Q: What does r²SCAN+rVV10 give for a C atom (in C4H11OSi; bonded to 3 H and C) of the adsorbed product of the step O-H* + SiMe3(OEt) → O-SiMe2(OEt)* + CH4 on low-cristobalite SiO2 (101) facet terminated by single silanols at 4.9/nm² (coverage 0.61 per nm²) (remark: the product may have lower forms)?
A: The bond length d(C-H) is 1.09 Å, the length of the C–C bond is 1.51 Å and the vertical offset Δz from the highest non-H atom of the pre-adsorption surface is 1.6 Å.